Computed values

Q: What does HSE06 + transition-state theory with a kT/h prefactor give for a regular Si-O bond near the interface of SiO2 on Si(001) (0.7 Å into the amorphous SiO2 from interface 1, total charge 0, reaction: among the atoms of Si-O + H2O, a step that breaks O-H and forms Si-O and O-H) (remark: one path at one site in one model; a more direct path may be much lower; not checked against measurements)?
A: The log10 k_−1 (k_−1 in s⁻¹, reverse step, ZPE-corrected) at 125 °C is 10.1 and the log10 k_−1 (k_−1 in s⁻¹, reverse step, ZPE-corrected) at 400 °C is 11.5.

Task: estimate the r2SCAN+rVV10 result for antipolar orthorhombic (Pbca) ZrO<sub>2</sub> doped with 6.25 cat.% Gd, charge-compensated by oxygen vacancies on 1.56% of the O sites (coherent with the (111) plane of the polar phase at -1% biaxial strain, in its own most stable orientation, one SQS supercell (Zr<sub>30</sub>Gd<sub>2</sub>O<sub>63</sub>)).
Answer: volume per cation 33.77 Å^3 and mean in-plane stress (tensile positive) -3.3 GPa

Q: What does rev-vdW-DF2 on r2SCAN+rVV10 geometries give for one Co atom on free-standing graphene with a single C vacancy under 2% biaxial tensile strain (remark: not checked against measurements; leaving the opening costs more)?
A: The barrier to cross the sheet from its landing position is 1.93 eV.

Task: estimate the r2SCAN+rVV10//rev-vdW-DF2 result for CH<sub>3</sub>O adlayer on the Al/Ni-terminated NiAl(110) surface (A = 0.94 nm²) (remark: not checked against measurements; the surface itself rearranges; at best metastable in rev-vdW-DF2).
Answer: integral formation energy per adsorbate at 11.7 nm⁻² coverage, vs. CH<sub>4</sub>(g), H<sub>2</sub>O(g) and H<sub>2</sub>(g) 0.69 eV

Q: What does r2SCAN with semicore states give for an O atom (bonded to 3 Ga at 1.87 to 1.90 Å) in amorphous InGaZnO_x (In/Ga/Zn molar ratio 1/3/2) (no defects, quench #7) (remark: such values missed their lab check; a learned potential made the glass)?
A: The C_Q(¹⁷O) is 6.28 MHz.

Q: What does harmonic transition-state theory on RPBE//rev-vdW-DF2 give for the surface reaction Ni(cyclo[C(CHCH<sub>3</sub>)CHCHCHCH])_ads → Ni_ads + cyclo[C(CHCH<sub>3</sub>)CHCHCHCH]_ads on Ni(111)?
A: The log10 k<sub>f</sub>(200 °C) in s⁻¹ is 8.2, the log10 k<sub>f</sub>(300 °C) in s⁻¹ is 8.9, the log10 k<sub>f</sub>(400 °C) in s⁻¹ is 9.4 and the log10 of the reverse rate coefficient in s⁻¹ per surface site at 300 °C, for unit coverages of the reacting species is 8.9.

Task: estimate the ωB97M-V//ωB97X-D3(BJ) result for the gas-phase dissociative electron attachment e⁻ + Sb(OMe)2 → Sb(OMe)⁻ + OCH3 (remark: not checked against measurements).
Answer: thermodynamic threshold energy at 0 K 1.64 eV

Task: estimate the CCSD(T)//ωB97X-D3(BJ) result for the gas-phase DEA reaction SnH2(OH)2 + e⁻ → SnH(OH)2⁻ + H (remark: not checked against measurements).
Answer: thermodynamic threshold energy at 0 K 0.70 eV

Task: estimate the r²SCAN result for Ca-Si co-doped h-BN-like GaN (8.33% Ca, 8.33% Si of cation sites), constrained to be planar (zero stress, one Ga<sub>40</sub>Ca<sub>4</sub>Si<sub>4</sub>N<sub>48</sub> special quasirandom structure (SQS)) (remark: not checked against measurements).
Answer: E − E<sub>wz</sub> 438.0 meV per formula unit

Q: What does ωB97X-D3(BJ) give for gaseous SbOBr2 (name: dibromooxoantimony)?
A: The r(Sb-O) is 1.933 Å, the distance between the central Sb atom and a coordinating Br atom is 2.467 Å, the angle between two Sb–Br bonds is 97 deg, the smallest Br–Sb–O valence angle is 98 deg and the maximum bond angle θ(Br-Sb-O) is 99 deg.

Q: What does HSE06+D3(BJ)//r2SCAN+rVV10 give for a single Ni adatom on bare MgO(100) (unreacted with the surface) (remark: the same calculation in r2SCAN+rVV10 missed its lab check; the program warned about an electronic state)?
A: The E<sub>b</sub> = E<sub>slab</sub> + E<sub>atom</sub> − E<sub>slab</sub>+atom is 1.32 eV.

Q: What does r2SCAN+rVV10 give for the removal of one surface atom as TiCl4(g) on rearranged form of bare C54-TiSi2(001), after adsorbing 11.5 Cl per nm² (cell area 1.57 nm²) (remark: not checked against measurements; a rebuilt layer, which a real surface needn't reach; an upper bound)?
A: The minimum removal energy over the sites sampled, any ligands coming from the surface is 0.59 eV.

Task: estimate the ωB97M-V//ωB97X-D3(BJ) result for the gas-phase dissociation SiCpCl2 → SiCpCl + Cl (remark: not checked against measurements).
Answer: energy required to break the bond at T = 0 K 2.42 eV

Q: What does LAK on r2SCAN geometries give for an O atom (bonded to 1 In, 1 Ga and 2 Zn; 2.85 Å from the defect) at interstitial H (charge -1; as a hydroxyl; nearest metals Zn at 2.3 Å, Ga at 2.4 Å, Zn at 2.7 Å, In at 2.8 Å and Ga at 2.8 Å) in amorphous In-Ga-Zn oxide (In:Ga:Zn = 3:1:2) (remark: such values missed their lab check; a learned potential made the glass; it may ionize in a larger cell; metals trap two of the electrons, and in HSE06 such forms are almost never as stable as charge +1; includes a lasting rearrangement of the glass)?
A: The C_Q(¹⁷O) is -1.96 MHz.

Q: What does transition-state theory on r2SCAN+rVV10 with RPBE's prefactor give for a single Ru adatom on the Co(0001) surface alloy with 25 at.% Pd in the outermost layer (remark: not checked against measurements; the added element's arrangement is assumed)?
A: The hop frequency per pathway in the easiest direction at 25 °C is 0.54 s⁻¹, the hop frequency per pathway in the easiest direction at 100 °C is 220 s⁻¹, the hop frequency per pathway in the easiest direction at 250 °C is 220000 s⁻¹ and the hop frequency per pathway in the easiest direction at 400 °C is 9.8e+06 s⁻¹.

Task: estimate the B2GP-PLYP-D3(BJ)//ωB97X-D3(BJ) result for the gas-phase ion-pair formation e⁻ + SiMe3(SMe) → SiMe3⁺ + SMe⁻ + e⁻ (remark: not checked against measurements).
Answer: thermodynamic threshold energy at 0 K 8.25 eV

Task: estimate the RPBE on r2SCAN geometries result for Al<sub>W</sub> in cubic tungsten mononitride (Pm-3m) (remark: not checked against measurements).
Answer: defect formation energy of dissolved Al, chemical potentials fixed by bulk Al and bulk W 0.68 eV

Task: estimate the LAK with a full core hole on r2SCAN geometries result for an O atom (of a hydroxyl; neighbours In at 2.27 Å (which has 6 O), In at 2.33 Å (6 O); H at 0.978 Å; 0.98 Å from the defect) at interstitial H (charge +1; as a hydroxyl; nearest metals In at 2.6 Å, In at 2.8 Å, In at 2.9 Å, In at 3.2 Å and In at 3.3 Å) in In<sub>2</sub>O<sub>3</sub> in the amorphous state (remark: such values missed their lab check; a learned potential made the glass).
Answer: O K-edge XAS onset shift vs. the same atom in the defect-free structure 2.31 eV and ΔE<sub>centroid</sub> (O K-edge XAS, relative to the same atom without the defect) 0.59 eV

Q: What does LAK on r2SCAN geometries give for an O atom (bonded to 3 In and 1 Zn; 2.75 Å from the defect) at an O vacancy (charge +2; the missing O was bonded to 2 In and 1 Ga; nearest metals In at 2.0 Å, In at 2.2 Å, Ga at 2.3 Å, In at 3.6 Å and Zn at 3.8 Å) in amorphous In-Ga-Zn oxide (In:Ga:Zn = 10:1:1) (remark: such values missed their lab check; a learned potential made the glass; includes a lasting rearrangement of the glass)?
A: The C_Q(¹⁷O) is 1.21 MHz.

Task: estimate the r²SCAN result for an In atom (neighbours O at 2.13, 2.18, 2.20, 2.22 and 2.46 Å; nearest metal Zn at 3.15 Å; 1.93 Å from the defect) with the most spin in its sphere at an O vacancy (charge +1; the missing O was bonded to 1 In, 1 Ga and 1 Zn; nearest metals In at 1.9 Å, Zn at 2.0 Å, Ga at 2.7 Å, Zn at 3.4 Å and Ga at 3.5 Å) in amorphous In-Ga-Zn oxide (In:Ga:Zn = 1:2:1) (remark: a learned potential made the glass; it may ionize in a larger cell; this form is never the stable one in HSE06).
Answer: spin-up minus spin-down s-electron count in the atomic PAW sphere 0.120 electrons, l = 1 projected spin population in the atom's PAW augmentation sphere 0.063 electrons and n<sub>d</sub>↑ − n<sub>d</sub>↓ in the atom's PAW sphere 0.004 electrons

Q: What does PBEsol + Boltzmann transport with a constant mean free path give for tetragonal magnesium (I4/mmm) (r2SCAN lattice parameters and atomic positions) (remark: the same calculation in r2SCAN missed its lab check; in the main functional it relaxed into a higher symmetry; the lattice has imaginary phonons at 295 K in one or more functionals)?
A: The effective carrier density derived from the magnitude of the averaged Hall coefficient at 295 K is 16.4 ×10²² cm⁻³ and the μ<sub>Hall</sub>/ℓ (T = 295 K, MFP ℓ in nm) is 0.497 cm²/Vs.

Q: What does r2SCAN molecular dynamics give for the recoil ejection of NH2 from the surface of β polymorph of Si<sub>3</sub>N<sub>4</sub> with 6.0 NH<sub>2</sub> and 6.0 NH per nm² on its (0001) facet (T = 0 K, supercell area 1.50 nm², outward normal recoil of the whole NH<sub>2</sub> species, with its N atom 0.86 Å deeper than the topmost atom and 1 N–Si bond to the surface) (remark: not checked against measurements)?
A: The estimated kinetic energy of outward center-of-mass motion of escaped NH<sub>2</sub> for a recoil of 5.573 eV is 0.01 eV, the estimated kinetic energy of outward center-of-mass motion of escaped NH<sub>2</sub> for a recoil of 5.88 eV is 0.38 eV and the estimated kinetic energy of outward center-of-mass motion of escaped NH<sub>2</sub> for a recoil of 6.995 eV is 1.54 eV.

Task: estimate the harmonic transition-state theory on rev-vdW-DF2 result for the reaction Ir(EtCp)(cod)* → Ir(cyclo[CCH2CH2CHCHCH2CH2CH])(EtCp)* + H* on Ir(111) (cod: 1,5-cyclooctadiene) (remark: this method missed its lab check on barriers).
Answer: log10 k<sub>f</sub>(200 °C) in s⁻¹ 9.6, log10 k<sub>f</sub>(300 °C) in s⁻¹ 10.2, log10 k<sub>f</sub>(400 °C) in s⁻¹ 10.6, log10 of the reverse rate coefficient in s⁻¹ per surface site at 300 °C, for unit coverages of the reacting species -12.4 and log10 of the probability of reaction per surface impingement from the gas at 300 °C 0.0

Task: estimate the HSE06 result for Al<sub>Pb</sub> in orthorhombic lead zirconate (4h Wyckoff site, 8 O neighbours, mean distance 2.73 Å).
Answer: minimum Al–O interatomic distance in charge state +1 1.82 Å, displacement of Al from the lattice site in charge state +1 0.63 Å, minimum Al–O interatomic distance in charge state 0 1.80 Å, displacement of Al from the lattice site in charge state 0 0.70 Å, minimum Al–O interatomic distance in charge state -1 1.89 Å and displacement of Al from the lattice site in charge state -1 0.88 Å

Q: What does HSE06 (partly with r2SCAN force constants) + T-matrix give for As<sub>B</sub> in zinc-blende boron phosphide (F-43m) (charge state +1, 1 unpaired electron) (remark: not checked against measurements; leaves out scattering by the defect's spin or reorientation; from a small supercell, whose images affect the defect strongly)?
A: The phonon frequency at the scattering resonance is 4.1 THz.

Q: What does r2SCAN ΔSCF give for an O atom (neighbours Ga at 1.92 Å (which has 3 O), Ga at 1.92 Å (4 O), Zn at 1.99 Å (4 O), In at 2.36 Å (6 O); 2.85 Å from the defect) at an O vacancy holding one H (charge -1; as H on metal; the missing O was bonded to 1 In, 1 Ga and 2 Zn; nearest metals Ga at 1.7 Å, Zn at 2.1 Å, In at 2.5 Å, Zn at 2.9 Å and Zn at 3.5 Å) in amorphous InGaZnO_x (In/Ga/Zn molar ratio 4/2/3) (remark: not checked against measurements; a learned potential made the glass; it may ionize in a larger cell; metals trap two of the electrons, and in HSE06 such forms are almost never as stable as charge +1; without the cell's charged background, about 0.2 eV higher per unit of positive charge)?
A: The ΔBE(O 1s) relative to the O mean in the defect-free film is 0.60 eV.

Q: What does transition-state theory on PBE0-D3(BJ) give for the gas-phase reaction HfCp2(NMe2)2 → HfCp2H(NMe2) + MeN=CH2 (remark: not checked against measurements)?
A: The lg(k∞/s⁻¹) at T = 200 °C is -10.8, the lg(k∞/s⁻¹) at T = 300 °C is -6.7 and the lg(k∞/s⁻¹) at T = 400 °C is -3.8.

Task: estimate the r2SCAN + harmonic transition-state theory result for nitrogen interstitial migration in tetragonal titanium trialuminide (I4/mmm) (slowest axis ∥ [001]) (remark: not checked against measurements).
Answer: log10 diffusivity (m²/s, T = 100 °C) -28.8, log10 diffusivity (m²/s, T = 400 °C) -18.2, log10 diffusivity (m²/s, T = 800 °C) -13.3, apparent activation energy of the diffusion coefficient at 400 °C 1.75 eV and base-10 logarithm of the Arrhenius prefactor for diffusion in m²/s at 400 °C -5.1

Q: What does HSE06-D3(BJ)//r2SCAN+rVV10 give for the etch step *Ga + *OH + HF(g) + NH3(g) → *Ga-F + H2O(g) + NH3(g) (HF turning OH into H2O, with NH3 as the proton's relay, with its F going to Ga) on amorphous InGaZnO4 with 6.9 OH per nm² (1.16 nm² cell) (remark: not checked against measurements; a higher saddle may lie on the way; one patch of a glass that a learned potential made; the saddle covers only a later part of the step; the surface is metastable, as it has a lower form)?
A: The energy barrier from the start of the reaction path is 0.28 eV, the transition-state energy vs. reactants at infinite separation is -1.48 eV and the overall activation barrier including product desorption (maximum energy increase from any state to a subsequent one) is 1.43 eV.

Q: What does LDA give for an anatase TiO<sub>2</sub> supercell of 8 formula units with 1 Ti replaced by Be and 1 O vacancy (lowest-energy arrangement identified, zero stress, space group P1, ideal anatase setting with a ≤ b, monodomain, clamped (constant-strain) response at 0 K) (remark: the same calculation in r2SCAN+rVV10 missed its lab check)?
A: The b-axis large-signal dielectric constant κ for a ±1 MV/cm field swing is 25.1, the polarisation response to a 1 MV/cm field along b, in the less polarisable sense is 2.13 μC cm⁻², the b-axis energy storage density (ESD) at 1 MV/cm in the stiffer sense is 1.06 J/cm³, the field-induced polarization at 1 MV/cm along b in the softer sense is 2.14 μC cm⁻² and the W<sub>st</sub> (1 MV/cm, E ∥ b, softer sense) is 1.07 J/cm³.

Q: What does PBEsol ΔSCF on r2SCAN+rVV10 geometries give for a surface Ru atom (bonded to 9 Ru, and to C of the adsorbate; 1.2 Å below the adsorbate-free surface's top heavy atom) beside the adsorbed product of the step RuCp2 → Ru(C5H5)* + C5H5* on (0001) face of ruthenium with 25% of its hcp hollows filled by oxygen in a 2×2 superstructure (adsorbed at a surface density of 0.99 × 10¹⁴ per cm²) (remark: its lab check passed, but had no case like this; the product may have lower forms)?
A: The ruthenium 3d5/2 electron binding energy below the Fermi level after calibration against a single experimental peak is 279.69 eV and the ΔE<sub>B</sub>(Ru 3d5/2) relative to the substrate line is -0.30 eV.

Q: What does B2GP-PLYP-D3(BJ)//ωB97X-D3(BJ) give for the gas-phase dissociation Ru(iPrCp)2 → Ru(iPrCp) + iPrCp (remark: not checked against measurements)?
A: The energy required to break the bond at T = 0 K is 6.38 eV.